First-principles data

[r2SCAN meta-GGA] InGaZnO4 (amorphous, quench rate = 270 K/ps), O atom (bonded to 2 In and 2 Ga; 2.67 Å from the defect) at an O vacancy holding two H (charge +2; as one H on metal and a hydroxyl; the missing O was bonded to 2 In and 2 Ga; nearest metals Ga at 1.8 Å, In at 2.0 Å, Ga at 2.4 Å, In at 2.6 Å and In at 3.7 Å) (remark: not checked against measurements; a learned potential made the glass; without the cell's charged background, about 0.2 eV higher per unit of positive charge; with the core hole its sign may differ): initial-state O 1s core-level binding energy shift relative to the O average in the defect-free film = 0.70 eV, initial-state contribution to the O 1s binding energy shift, referenced to the same atom with no defect present = 0.41 eV
[transition-state theory on ωB97M-V//r2SCAN+rVV10] amorphous SiO2 film surface with an areal OH density of 4.1/nm², reaction O-H* + HfCp(NMe2)3 → O-Hf(C5H5)(NMe2)2* + HNMe2 (HfCp(NMe2)3 = (cyclopentadienyl)tris(dimethylamido)hafnium) at a full inhibitor layer of pivalic acid (bound by tBuCOOH + OH* → C5H9O2* + H2O; 2.8 per nm²), less one molecule per cell,, lateral cell area 1.45 nm², under 10 Pa of gas (remark: not checked against measurements; an unconfirmed saddle; one patch of a glass that a learned potential made; the separated products may be too high; the slab has a lower form; with estimated vibrations): log10(net TOF / s⁻¹) at 150 °C, without competing reactions = -0.8, log10(net TOF / s⁻¹) at 250 °C, without competing reactions = -1.6, log10(net TOF / s⁻¹) at 350 °C, without competing reactions = -2.1